Computed values

We ran SevenNet-l3i5 (machine-learned potential) on the (010) surface of PtZnGa2Al2 (R3m) (6.3 Å film) and found that its E_surf is 0.9 J/m².
When a (100)-oriented surface of ordered Mg0.5Zn0.5F2 (P-421m) (film thickness 9.5 Å) is calculated with PBEsol+U (remark: doubtful: it includes the strain energy of another functional's geometry), the E_surf is 0.7 J/m².
We ran EAM (force field) on the (001) surface of CoNiAl2 (P21) (9.1 Å film) and found that its E_surf is 2.6 J/m².
When the (100) surface of Au2InSn (Pmn21) (6.1 Å film) is calculated with DFT-r2SCAN (remark: doubtful: it includes the strain energy of another functional's geometry), the E_surf is 0.7 J/m².
When the (100) surface of TiTaGe2Si2 (C2) (6.4 Å film) is calculated with DFT-PBEsol, the E_surf is 2.0 J/m².
When a (001)-oriented surface of γ-TiCu (film thickness 11.7 Å) is calculated with PET-OMat-S (machine-learned potential), the E_surf is 2.4 J/m².
We ran DFT (LDA) on the (11-20) surface of HgCd2S2Se (P3m1) (6.4 Å film) (remark: doubtful: it includes the strain energy of another functional's geometry) and found that its E_surf is 0.4 J/m².
We ran DFT-PBE on a (110)-oriented surface of beta1-NiZn (film thickness 9.6 Å) and found that its E_surf is 1.6 J/m².
When the (111) surface of Al (Fm-3m) (11.5 Å film) is calculated with PET-OMAD-S (machine-learned potential), the E_surf is 1.0 J/m². In experiments on Al (Fm-3m), the mean surface energy is 0.98 J/m² (crystal-vapor).
We ran r²SCAN+SOC on a (111)-oriented surface of antifluorite Li2Se (film thickness 17.4 Å) and found that its E_surf is 0.3 J/m².
We ran DFT (LDA) on a (110)-oriented surface of CsCl-type MgAu (film thickness 11.5 Å) (remark: doubtful: it includes the strain energy of another functional's geometry) and found that its E_surf is 1.1 J/m².
We ran SevenNet-l3i5 (machine-learned potential) on a (010)-oriented surface of Pb4SnSe5 (R-3m) (film thickness 4.3 Å) and found that its E_surf is 0.2 J/m².
We ran EAM (force field) on a (111)-oriented surface of Cu3Au-type AuAg3 (film thickness 4.8 Å) and found that its E_surf is 0.9 J/m².
We ran DFT (LDA) on a (010)-oriented surface of Ru2PtNi (Cm) (film thickness 8.0 Å) (remark: doubtful: it includes the strain energy of another functional's geometry) and found that its E_surf is 3.1 J/m².
When a (100)-oriented surface of Sn (Imma) (film thickness 5.8 Å) is calculated with DFT-PBE, the E_surf is 0.3 J/m². Measurements on Sn (I41/amd) find a mean surface energy of 0.685 J/m² (at the melting point).
When a (0001)-oriented surface of Sc2O3 (R-3c) (film thickness 9.4 Å) is calculated with SevenNet-l3i5 (machine-learned potential), the E_surf is 1.3 J/m².
When the (001) surface of TiGe2O6 (C2) (5.9 Å film) is calculated with optB88-vdW (remark: doubtful: it includes the strain energy of another functional's geometry), the E_surf is 1.5 J/m².
When the (100) surface of RuP (Pnma) (8.2 Å film) is calculated with PET-MAD-S 1.6 (machine-learned potential), the E_surf is 2.3 J/m².
We ran MACE-MPA-0 (machine-learned potential) on a (001)-oriented surface of rock salt InP (Fm-3m) (film thickness 11.1 Å) and found that its E_surf is 0.2 J/m². As measured, InP (F-43m) has a surface energy of 0.86 J/m² (single crystal, (110) face, indentation bend fracture).
When a (110)-oriented surface of B2 NiAl (Pm-3m) (film thickness 8.2 Å) is calculated with optB88-vdW, the E_surf is 1.6 J/m².
We ran DFT-PBE on a (0001)-oriented surface of α-Zr (film thickness 12.8 Å) and found that its E_surf is 1.6 J/m². In the lab, Zr (α (hcp), P63/mmc) shows a mean surface energy of 1.9 J/m².
We ran PW91 on a (010)-oriented surface of In3PAs2 (Imm2) (film thickness 19.2 Å) (remark: doubtful: it includes the strain energy of another functional's geometry) and found that its E_surf is 0.5 J/m².
We ran optB88-vdW on a (11-20)-oriented surface of InAlO3 (R3c) (film thickness 5.2 Å) (remark: doubtful: it includes the strain energy of another functional's geometry) and found that its E_surf is 1.4 J/m².
We ran DFT-PBEsol on a (010)-oriented surface of TiAl2 (Cmmm) (film thickness 18.2 Å) (remark: doubtful: it includes the strain energy of another functional's geometry) and found that its E_surf is 1.8 J/m².